NaGaSi in P6_3/mmc, No. 194
functional: DFT (PBEsol)
density ρ: 3.00 g/cm3

Cu8Ta2WS12 in I-42m, No. 121
functional: r²SCAN+rVV10
density ρ: 5.11 g/cm3
E_compound − E_competing phases: 55 meV/atom
cohesive energy of the solid: 4.71 eV per atom
total DOS at the Fermi energy: 0.14 per eV per atom